Calculated properties

GGA-PBE predicts that ordered Sn0.5Ge0.5O2 (I-4) (in the unit cell of SnSiO4) has an effective mass of electrons of 0.51 m_0. HSE predicts that BaSrHfTiO6 (Pmmm) (ε_[001] = +1.5%, uniaxial) has a theoretical energy gap of 3.74 eV. optB88-vdW gives LiAgCl2 (R-3m) a lowest zone-center optical phonon frequency (negative if imaginary) of 82.24 cm^-1. r²SCAN predicts that Cd2MgSe3 (P3m1) has a direction-averaged hole mass mh (harmonic mean) of 0.332 m_0. GGA-PBE predicts that LuCo4Sn2 (P42/mnm) has a theoretical E_CBM − E_VBM over the mesh k-points only (may exceed the true Eg, taken as 0 if below 0.1 eV) of 0.00 eV. MACE-MPA-0 (machine-learned potential) predicts that MoAl2B2 (Imm2) (remark: without LO-TO splitting) has a highest phonon wavenumber at q = 0 (without LO–TO splitting) of 743 cm^-1. PBEsol+D3(BJ) gives magnesium silicon arsenide (MgSiAs2) (Pna21) an effective mass of electrons of 0.37 m_0. LDA gives Ag2ZnHgAs2S6 (P1) (in the unit cell of Ag2CdHgAs2S6) an effective mass of electrons of 0.50 m_0. PET-MAD-S 1.6 (machine-learned potential) predicts that TiWC (P3m1) (P = 5 GPa) (remark: without LO-TO splitting) has a highest phonon wavenumber at q = 0 (without LO–TO splitting) of 683 cm^-1. LDA gives IrPt2NiSi2 (R-3m) a formation energy of -0.15 eV atom⁻¹. GGA-PBEsol gives RuCo6Ni (Pm) an atomic volume of 10.8 A^3/atom. BLYP predicts that MgY2NiAg (Cmmm) (+1.5% biaxial strain in the (100) plane) has an energy difference ΔE with respect to the unstrained lattice of 3.363 meV atom⁻¹ and a half-trace of the in-plane stress tensor (compression negative) of 1.513 GPa. LDA gives rock salt cadmium oxide a Hill shear modulus of 59.92 GPa, a Young's modulus (Voigt–Reuss–Hill average) of 160.5 GPa, a C11 of 263.8 GPa, a C12 of 117.9 GPa, a C44 of 52.53 GPa and a Hill-averaged Poisson ratio of 0.339. HSE06@PBE predicts that Ru4GeSi3 (R3) (remark: doubtful: the step to a band edge, which was taken from another method's bands, may not hold here) has a theoretical lowest direct bandgap of 0.374 eV. GGA-PBEsol predicts that SrHgF3 (R3c) has a calculated density of 6.108 g/cm³, a ⟨dNN⟩ of 2.424 Å, a cell parameter a of 6.315 Å, a c-axis length of 16.30 Å and an avg. NN distance at the Sr site (6 neighbors) of 2.419 Å. PET-OMat-S (machine-learned potential) gives NiCuSbAs (P3m1) an atomic volume of 17.1 A^3/atom. r²SCAN gives Ga2NP (P-4m2) a Debye temperature from elastic wave velocities of 511.3 K. GGA-PBEsol gives Zr3CN2 (P-3m1) (biaxially strained by -0.75% in the (11-20) plane) a N(E) within ~0.2 eV of EF of 0.300 states/eV per atom, an energy difference ΔE with respect to the unstrained lattice of 2.287 meV atom⁻¹ and a half-trace of the in-plane stress tensor (compression negative) of -4.028 GPa. MACE-MPA-0 (machine-learned potential) gives TmAg2In (Fm-3m) a bulk modulus of 77 GPa. vdW-DF-C09 predicts that bismuth ferrite (BiFeO3) (R3m) has a magnetic moment of 0.00 Bohr magnetons per atom. In experiments on BiFeO3 (perovskite), the saturation moment per atom is 0.01 μB (in a saturating field, 5 K, weak ferromagnetism of canted antiferromagnet, epitaxial film, SQUID magnetometry). GGA-PBE predicts that Ti2IrPdSi4 (Pm) (ε_[010] = -1.5%, uniaxial) has a N(E) within ~0.2 eV of EF of 0.570 states/eV per atom, an energy difference ΔE with respect to the unstrained lattice of 1.148 meV atom⁻¹ and an applied uniaxial stress (σ > 0 for tension) of -1.572 GPa. BLYP gives SrSc2NbO6 (R32) a total DOS at the Fermi energy of 0.526 states/eV per atom. MACE-MPA-0 (machine-learned potential) gives RuIr (P4/mmm) (+2.25% biaxial strain in the (001) plane) an atomic volume of 14.6 A^3/atom. GGA-PBE gives LaY2LuO6 (Cm) (+0.75% biaxial strain in the (100) plane) (remark: doubtful) a direction-averaged hole mass mh (harmonic mean) of 2.774 m_0.